Computed values

## Cs2NaInH6 (Fm-3m), Cs-site Sr, 1 in 8
LDA results
remark: doubtful
net spin moment of the cell: 0.000 μB
largest spin moment on one atom: 0.000 μB

## Rb2KYF6 (P21/c), neutral F vacancy (site 2 of 3), 40-atom cell
r²SCAN+rVV10 results
net spin moment of the cell: 1 μB
largest spin moment on one atom: 0.039 μB